Task: estimate the hybrid DFT (HSE06) result for BeZnGe2N4 (space group Ama2).
Answer: calculated band-gap energy 3.09 eV

Q: What does hybrid DFT (HSE06) give for tetragonal dimagnesium silicide (space group P4/nmm, No. 129)?
A: The calculated band-gap energy is 0.00 eV.
Experimentally, Mg2Si (antifluorite, Fm-3m) has a band gap of 0.77 eV (0 K, indirect).

Q: What does rSCAN give for orthorhombic Ti₂VTa₃Ge₃ (space group Amm2, No. 38)?
A: The calculated band-gap energy is 0.00 eV.

Q: What does DFT (LDA) give for a (001) film of Ni5GeAs2 (about 11 Å thick (on the ordered crystal's own axes), with Sb for the outermost As)?
A: The calculated band-gap energy is 0.00 eV.

Task: estimate the RS-DDH result for monoclinic K₄LiCuAsSb (space group Cm, No. 8).
Answer: calculated band-gap energy 1.84 eV

Q: What does hybrid DFT (HSE06) give for CuAl2-type dichromium boride(101) surface (9.8 Å film)?
A: The calculated band-gap energy is 0.00 eV.
In experiments on bulk Cr2B (tetragonal, I4/mcm), the band gap is 0 eV (metallic, no gap).

Q: What does hybrid DFT (HSE06) give for hexagonal Na₃Ba₃AsSb₂ (space group P6̄2m, No. 189)?
A: The calculated band-gap energy is 1.26 eV.

Task: estimate the hybrid DFT (HSE06) result for hexagonal YNi₂Ge (space group P6₃/mmc, No. 194).
Answer: calculated band-gap energy 0.00 eV